Calculated properties

Calculations on tetragonal La₂TiIr₄Ge₃ (space group P-4m2, #115) with DFT (r2SCAN) yield an average volume per atom of 18.8 Å³ per atom. With DFT (r2SCAN), we obtain for rhombohedral Hf₂Co₃Zn (space group R-3m, #166) an average volume per atom of 14.3 Å³ per atom. Calculations on Y6As3P2S (space group C2/m) with DFT (r2SCAN) yield an average volume per atom of 23.5 Å³ per atom. With DFT (r2SCAN), we obtain for Ti4Rh3 (space group R-3) an average volume per atom of 14.8 Å³ per atom. With DFT (r2SCAN), we obtain for CsTl(NO3)2 (space group C2/c) an average volume per atom of 19.8 Å³ per atom. With DFT (r2SCAN), we obtain for monoclinic Ti₄AuZn₅ (space group C2/m, #12) an average volume per atom of 15.5 Å³ per atom. With DFT (r2SCAN), we obtain for orthorhombic TiNb₆V (space group Cmmm, #65) an average volume per atom of 17.5 Å³ per atom. With DFT (r2SCAN), we obtain for orthorhombic Sc₆MnCu₅ (space group Immm, #71) an average volume per atom of 17.4 Å³ per atom. Calculations on CaNi2In3 (space group Cmcm) with DFT (r2SCAN) yield an average volume per atom of 19.7 Å³ per atom. Calculations on AmZn3As3 (space group P63/mmc) with DFT (r2SCAN) yield an average volume per atom of 21.7 Å³ per atom. Calculations on trigonal Ra₃Ir₂H₁₂ (space group P-3m1, #164) with DFT (r2SCAN) yield an average volume per atom of 14.7 Å³ per atom. Calculations on triclinic C₁₆H₂₂O₁₄P₄Pr₂ (space group P-1, #2) with r2SCAN+rVV10 yield an average volume per atom of 9.9 Å³ per atom. With DFT (r2SCAN), we obtain for hexagonal Sr₂Au₃Al₆ (space group P-62m, #189) an average volume per atom of 21.4 Å³ per atom. Calculations on tetragonal NaNpF₄ (space group I4₁/amd, #141) with r2SCAN+U yield an average volume per atom of 14.7 Å³ per atom. With DFT (r2SCAN), we obtain for orthorhombic Hf₂NiN (space group Cmcm, #63) an average volume per atom of 13.9 Å³ per atom. Calculations on trigonal NiPtSn₂ (space group P-3m1, #164) with DFT (r2SCAN) yield an average volume per atom of 18.6 Å³ per atom.